Calculated properties

At the r²SCAN+rVV10 level, the etch step (*O)SiF3 + CF2(g) → SiF3-CF2-*O (CF2 inserting into the Si-O back bond; once the site has reacted with 2 HF) on a-SiO₂ (4.1 F/nm²) (before the step the site Si has bonds of 1.56, 1.57 and 1.57 (to F) and 1.60 Å (to O), of which the 1.60 Å one breaks, 1.45 nm² slab cell) (remark: one patch of a glass that a learned potential made; one site of one small amorphous model; the surface is metastable, as it has a lower form) shows a ZPE correction to the activation energy from the adsorbed state of 0.07 eV, a zero-point correction to the barrier measured from the separated reactants of 0.09 eV, a ZPE correction to E_ads (before reaction) of 0.02 eV and a vibrational zero-point correction to the product energy with respect to the infinitely separated reactants of 0.12 eV.